Calculated properties

We ran LDA on Se substituting for Te (next to 3 Ta) in Hf2TaS4Te2 [P3m1] (1 in 8) and found that its density of states within about 0.4 eV of the Fermi level is 0.362 states/eV per atom. When a neutral N interstitial in Nb5Mo5Si6 [P1] (32-atom cell) is calculated with HSE12s, the density of states within about 0.4 eV of the Fermi level is 0.461 states/eV per atom. When v_Cu[0] (site 2 of 4) in Cu9AuPt2 [P4/mmm] (48-atom supercell) is calculated with HSE06, the density of states within about 0.4 eV of the Fermi level is 0.214 states/eV per atom. When AgPd3La2P4 [C222] is calculated with vdW-DF2, the density of states within about 0.4 eV of the Fermi level is 0.423 states/eV per atom. When Ti_Ta in Ni5Ta [Cmmm] (1 out of 6) is calculated with BEEF-vdW, the density of states within about 0.4 eV of the Fermi level is 0.911 states/eV per atom. We ran SOGGA on PdCrV2 [Ama2] (remark: doubtful) and found that its density of states within about 0.4 eV of the Fermi level is 1.267 states/eV per atom, its spin polarisation near the Fermi level is -5.74 %, its largest spin moment on one atom is 1.200 μB and its energy of mixing from Cr3Pd and V3Pd in the Pm-3n structure is -7.088 meV/atom. We ran GGA-PBEsol on v_Se[0] (next to 3 Hf) in a sheet of TaHf2Se6 (27-atom supercell) (remark: doubtful) and found that its density of states within about 0.4 eV of the Fermi level is 0.381 states/eV per atom. We ran GGA-PBEsol on P_C in Ni2YbB2C [I4/mmm] (1 out of 5) and found that its density of states within about 0.4 eV of the Fermi level is 1.611 states/eV per atom.